Simulation summary

According to r²SCAN, Ba2Cu2Cd2Te5 [P1] (at 0.5 GPa) has a V/N of 31 Å^3/atom. According to r2SCAN+D3(BJ)-ATM, Ge2H6O2Se [Cmcm] has a V/N of 14 Å^3/atom.